DFT results

compound; space group; system; theory; result
In3PtLa4; Pmm2, orthorhombic; at the lattice parameters of La4NiIn3; r2SCAN+rVV10; density of electronic states g(E) within roughly 0.2 eV on either side of the Fermi level 0.804 states/eV per atom
Mo; Fddd; -; vdW-DF-cx; "density of electronic states g(E) within roughly 0.2 eV on either side of the Fermi level 0.751 states/eV per atom; ⟨vF⟩ 5.072 10⁵ m/s"
Cr2SrC2; I4/mmm, tetragonal; +1% equibiaxial strain in (001); LDA; "density of electronic states g(E) within roughly 0.2 eV on either side of the Fermi level 0.866 states/eV per atom; max. atomic spin moment ms 0.000 Bohr magnetons; strain energy per atom 2.053 meV/atom; avg. in-plane stress (+ = tension) 2.860 GPa"
Cu2BaAs2; P4/nmm, tetragonal; -; PBEsol; density of electronic states g(E) within roughly 0.2 eV on either side of the Fermi level 0.382 states/eV per atom
Ir2PdSi2; P4/mbm; -; GAM; density of electronic states g(E) within roughly 0.2 eV on either side of the Fermi level 0.348 states/eV per atom
Ge5SiC2; R3m; -; r2SCAN+rVV10; density of electronic states g(E) within roughly 0.2 eV on either side of the Fermi level 0.098 states/eV per atom
InPtLi2; F-43m, cubic; -; PBEsol; "density of electronic states g(E) within roughly 0.2 eV on either side of the Fermi level 0.353 states/eV per atom; ⟨vF⟩ 8.811 10⁵ m/s; direction-averaged Drude plasma frequency 7.094 eV; directionally averaged resistivity–mean free path product 9.325 10⁻¹⁶ Ω m²"
CdZr2C; P63/mmc, hexagonal; at the lattice parameters of Zr2InC; r²SCAN; density of electronic states g(E) within roughly 0.2 eV on either side of the Fermi level 0.611 states/eV per atom
Al2RhRu2Ti; Cmmm, orthorhombic; -1.2% strain applied along the [010] axis; AM05; density of electronic states g(E) within roughly 0.2 eV on either side of the Fermi level 0.428 states/eV per atom
4H-metallic silver; -; -2% equibiaxial strain in (0001); optB88-vdW; "density of electronic states g(E) within roughly 0.2 eV on either side of the Fermi level 0.270 states/eV per atom; ⟨vF⟩ 14.09 10⁵ m/s; avg. in-plane stress (+ = tension) -4.574 GPa"
Ni2HfLaGe2; P-3m1, trigonal; at the lattice parameters of LaTiNi2Ge2; LAK; density of electronic states g(E) within roughly 0.2 eV on either side of the Fermi level 0.494 states/eV per atom
MoW2TaP4; P3m1, trigonal; -; HSE06; density of electronic states g(E) within roughly 0.2 eV on either side of the Fermi level 0.308 states/eV per atom